Crystal	Symmetry	Case	Theory	Remark	Result
Mg₂InSbO₆	R3	(0001) slab	DFT (r2SCAN)	-	specific surface energy 1.44 J/m2
sodium aluminum telluride (NaAlTe₂)	I4/mcm	-	the study of doping limits (r2SCAN, against HSE06's band edges)	-	depth of the n-type pinning level below the bottom of the conduction band 0.84 eV; p-type Fermi level limit above Ev -0.14 eV; higher of the two doping limits, each measured into the gap from its band edge 0.84 eV
titanium zinc carbide (Ti₂ZnC)	P6₃/mmc	-	DFT (r2SCAN)	-	enthalpy of formation -0.62 eV per atom
LiB₆C	Amm2	(031) slab	r2SCAN+rVV10	may be polar	specific surface energy 3.21 J/m2
Sc6GeSe5	C2/m	(131) surface	DFT (r2SCAN)	-	specific surface energy 0.60 J/m2
titanium niobium carbide (Ti₂Nb₂C₃)	C2/m	(31-1) slab	DFT (r2SCAN)	-	r²SCAN adsorption energy of CO -2.89 eV
DyPt₂In intermetallic	P6₃/mmc	(21-30) slab	DFT (r2SCAN)	-	specific surface energy 1.39 J/m2
scandium zirconium antimonide (Sc₃Zr₂Sb₃)	P6₃/mcm	-	DFT (r2SCAN)	-	K0 93 GPa